First-principles data

H/Ge(100)-(2×1) with H-Ge-Ge-H dimers, etch step (*Ge)2(*GeH)Ge• + PF5(g) → (*Ge)2(*GeH)GeF + PF4(g) (the dangling bond taking F from PF5), A_cell = 1.28 nm² by rev-vdW-DF2//r2SCAN+rVV10 (remark: r2SCAN+rVV10 missed its lab check on barriers; a state is metallic, and so sensitive to the k-mesh; other bonds change too; semilocal DFT tends to lower or remove radicals' barriers) -> barrier height ΔE‡ above the adsorbed pre-reaction complex 0.66 eV, transition-state energy relative to the separated reactants -0.12 eV, reverse activation energy relative to the adsorbed products 0.04 eV, overall barrier height (greatest energy of any state above any preceding one, desorption steps included) 1.36 eV
α-cristobalite SiO2(101) with 4.9 single silanols per nm², reaction O-AlCl(OH)* + H2O → O-Al(OH)2* + HCl (co-reactant's ligand exchange; following O-H* + AlCl3 → O-AlCl2* + HCl and then O-AlCl2* + H2O → O-AlCl(OH)* + HCl; the grafted Al is bonded to one O and one OH of the surface), 1.63 nm² cell by rev-vdW-DF2//r2SCAN+rVV10 (remark: r2SCAN+rVV10 missed its lab check on barriers; a higher saddle may lie on the way) -> intrinsic activation energy (adsorbed state to transition state) 0.92 eV, transition-state energy relative to the separated reactants 0.01 eV, reverse barrier from an intermediate 0.60 eV, overall kinetic barrier (largest E_later − E_earlier over all pairs of states, counting desorption) 1.24 eV
OH- and H-passivated Si(100)-2×1 with one of each per dimer, lined up on opposite sides of the dimer row, reaction O-H* + O-AlMe(OiPr)* → (O)2Al(OiPr)* + CH4 (later ligand exchange; following O-H* + AlMe2(OiPr) → O-AlMe(OiPr)* + CH4; the grafted Al is bonded to one O and one OH of the surface), A_cell = 1.18 nm² by HSE06-D3(BJ)//r2SCAN+rVV10 with a ωB97M-V cluster correction (remark: r2SCAN+rVV10 missed its lab check on barriers) -> activation energy Ea 0.98 eV, reverse barrier from an intermediate 1.44 eV
β-Si3N4(0001) with a mixed termination of 6.0 NH2 nm⁻² and 6.0 NH nm⁻², etch step (*N)2Si(OH)2 + HF(g) → (*N)SiF(OH)2 + *NH (HF breaking the Si-N back bond; once the site has reacted with 1 H2O; the site also has a dative bond to *NH2), A_cell = 1.50 nm² by HSE06-D3(BJ)//r2SCAN+rVV10 with a CCSD(T) cluster correction (remark: r2SCAN+rVV10 missed its lab check on barriers; a higher saddle may lie on the way; a lower path may exist; includes the relief of any strain from the step before) -> barrier height ΔE‡ above the adsorbed pre-reaction complex 1.43 eV, transition-state energy relative to the separated reactants 0.71 eV
Si0.5Ge0.5(100), with OH on each dimer's Si and H on its Ge, on alternate sides of the row, reaction O-H* + SiH3(NiPr2) → O-SiH3* + HNiPr2 (first ligand exchange), 1.22 nm² cell by ωB97M-V//r2SCAN+rVV10 (remark: r2SCAN+rVV10 missed its lab check on barriers; one random arrangement of the alloy) -> ΔE‡ (from the adsorbed state) 0.45 eV, transition-state energy relative to the separated reactants -0.31 eV, reverse activation energy from the adsorbed products 0.97 eV, overall kinetic barrier for reaction and desorption (largest cumulative climb between any state and a later one) 0.45 eV
hydroxylated α-Al2O3(0001) surface bearing 15.3 bridging OH per nm², reaction O-H* + O-W(NtBu)2(NMe2)* → (O)2W(NtBu)2* + HNMe2 (later ligand exchange; following O-H* + W(NtBu)2(NMe2)2 → O-W(NtBu)2(NMe2)* + HNMe2; the grafted W is bonded to one O and two OH of the surface), A_cell = 1.37 nm² by RPBE//r2SCAN+rVV10 (remark: r2SCAN+rVV10 missed its lab check on barriers) -> activation energy Ea 0.19 eV, reverse activation energy relative to the adsorbed products 0.15 eV
a-HfAl2O5, reaction Hf-O + H2 → Hf-H + H-O of one molecule with one Hf-O bond, one 2.09 Å bond, chosen for its low-lying saddle point, between the attacked Hf (bonded to 6 O) and the leaving O (bonded to 2 Al and 1 Hf, at 99° and 111° to the bond) by rev-vdW-DF2 on r2SCAN+rVV10 geometries (remark: barely checked against measurements; a learned potential made the glass; other bonds change too; probably about 0.2 eV too low, to judge by coupled cluster on molecules; the search is unsure in glasses with a metal; includes the molecule's move from another atom, where it may react more easily; the attacked bond doesn't fully break) -> reaction barrier measured from the molecule's most stable state beside the bond 0.41 eV
adsorbate-free Ag(111), reaction W(CO)6 → W(CO)5* + CO* (dissociative adsorption), in-plane supercell area 1.15 nm² by RPBE//r2SCAN+rVV10 (remark: r2SCAN+rVV10 missed its lab check on barriers) -> ΔE‡ (from the adsorbed state) 1.95 eV, transition-state energy relative to the separated reactants 2.31 eV, barrier for the reverse reaction 0.70 eV, overall barrier height, largest energy difference between any state and a later, higher one 2.31 eV
adsorbate-free InP(110), etch step CH2F2(g) → CH2F (on 1 P) + F (on 1 In) (CH2F2 breaking its C-F bond), 1.47 nm² slab cell by rev-vdW-DF2//r2SCAN+rVV10 (remark: not checked against measurements) -> barrier height measured from the adsorbed state 0.85 eV, transition-state energy relative to the separated reactants 0.55 eV, reverse activation barrier, Ea,rev 1.54 eV, maximum energy climb along the reaction path, from any state to a later one 0.85 eV
(2×1)-reconstructed diamond(100), dimer atoms each terminated by one H, etch step (*C)2(*CH)CH + HF(g) → (*C)(*CH)CHF + *CH (HF breaking the C-C back bond), A_cell = 1.01 nm² by HSE06-D3(BJ)//r2SCAN+rVV10 with a ωB97M-V cluster correction (remark: r2SCAN+rVV10 missed its lab check on barriers) -> barrier height ΔE‡ above the adsorbed pre-reaction complex 4.75 eV, transition-state energy relative to the separated reactants 4.65 eV, reverse activation barrier 1.22 eV, ΔE‡_overall (maximum of Ej − Ei with state j after state i) 4.75 eV
bare InAs(001)-β2(2×4), reaction Zn(C2H5)2(g) → ZnC2H5* + C2H5* (dissociative adsorption; ZnC2H5 goes to the As atom and C2H5 to the In atom) at a threefold atom at the trench's edge and the dimer atom that it bears (bare In and bare As), in-plane supercell area 2.96 nm² by RPBE//r2SCAN+rVV10 (remark: r2SCAN+rVV10 missed its lab check on barriers) -> ΔE‡ (from the adsorbed state) 0.18 eV, transition-state energy relative to the separated reactants 0.52 eV, barrier for the reverse reaction 0.90 eV, overall barrier height, largest energy difference between any state and a later, higher one 0.52 eV
bare Ge(001)-2×1 surface, reaction AsH2C(CH3)3(g) → AsHC(CH3)3* + H* (dissociative adsorption; AsHC(CH3)3 goes to the Ge atom and H to the Sn atom) at the two atoms of one dimer (bare Ge and bare Sn), in-plane supercell area 2.56 nm² by RPBE//r2SCAN+rVV10 (remark: r2SCAN+rVV10 missed its lab check on barriers) -> ΔE‡ (from the adsorbed state) 0.89 eV, transition-state energy relative to the separated reactants 0.59 eV, barrier for the reverse reaction 0.83 eV
ScF3(100) at its fivefold site, ligand transfer F* + GeCl4 → Cl* + GeFCl3, which hands Cl to a top Sc atom (originally bonded to 5 F), 1.62 nm² cell by HSE06-D3(BJ)//r2SCAN+rVV10 (remark: r2SCAN+rVV10 missed its lab check on barriers) -> barrier height measured from the adsorbed state 0.34 eV, transition-state energy relative to the separated reactants -0.23 eV, reverse activation energy from the adsorbed products 0.24 eV, overall barrier height with desorption, max(Ej − Ei) for state j after state i 0.79 eV
pristine anatase TiO2(001), etch step CF4(g) → CF3 (on 1 O and 1 Ti) + F (on 1 Ti), with the surface's Ti-O parted (CF4 breaking its C-F bond), 1.28 nm² slab cell by HSE06-D3(BJ)//r2SCAN+rVV10 (remark: not checked against measurements; a higher saddle may lie on the way; the saddle covers only a later part of the step; the surface is metastable, as it has a lower form) -> barrier height measured from the adsorbed state 1.82 eV, transition-state energy relative to the separated reactants 1.64 eV, maximum energy climb along the reaction path, from any state to a later one 1.82 eV
LiF(100), ligand transfer F* + SiBr(CH3)3 → Br* + SiF(CH3)3, which hands Br to a top Li atom (originally bonded to 5 F), 1.18 nm² slab cell by RPBE//r2SCAN+rVV10 (remark: r2SCAN+rVV10 missed its lab check on barriers) -> barrier height measured from the adsorbed state 1.52 eV, transition-state energy relative to the separated reactants 1.86 eV, reverse activation energy from the adsorbed products 0.84 eV
a-LaAlO3, reaction Al-O + H2O → Al-OH + H-O of one molecule with one Al-O bond, for cleavage of one typical 1.75 Å bond between the Al under attack (bound to 4 O) and the departing O (bound to 2 Al and 2 La, at 85°, 121° and 126° to that bond) by rev-vdW-DF2 on r2SCAN+rVV10 geometries (remark: barely checked against measurements; a learned potential made the glass; other bonds change too; probably about 0.2 eV too low, to judge by coupled cluster on molecules; the search is unsure in glasses with a metal; includes the molecule's move from another atom, where it may react more easily) -> reaction barrier measured from the molecule's most stable state beside the bond 0.59 eV
a-Si:H (10% H, H12Si108 cell), reaction Si-Si + HCl → Si-Cl + H-Si of one molecule with one Si-Si bond, at the bond with the most stable TS found by r2SCAN+rVV10 (remark: barely checked against measurements; a learned potential made the glass; probably about 0.2 eV too low, to judge by coupled cluster on molecules; the molecule may have easier ways to react; the attacked bond doesn't fully break) -> reaction barrier measured from the molecule's most stable state beside the bond 0.11 eV
unmodified (-111) face of monoclinic-phase ZrO2, ligand transfer O* + COF2 → O-COF* + F*, which hands F to a top Zr atom (originally bonded to 6 O), 1.33 nm² slab cell by r2SCAN+rVV10 (remark: not checked against measurements; a higher saddle may lie on the way; a lower path may exist; the ligand ends on another atom; the saddle covers only a later part of the step) -> barrier height measured from the adsorbed state 0.13 eV, transition-state energy relative to the separated reactants -1.67 eV
hydroxylated bixbyite Y2O3(111), with 3.1 bridging OH per nm², etch step *Y + *OH + HF(g) + HF(g) → *Y-F + HF(g) + H2O(g) (HF turning OH into H2O, with a second HF as the proton's relay), 1.94 nm² slab cell by rev-vdW-DF2//r2SCAN+rVV10 (remark: not checked against measurements; a barrierless path may exist; a higher saddle may lie on the way; the saddle covers only a later part of the step; the saddle may be that of another motion) -> reaction barrier with respect to the path's starting point 0.12 eV, transition-state energy relative to the separated reactants -2.24 eV, overall barrier height with desorption, max(Ej − Ei) for state j after state i 1.76 eV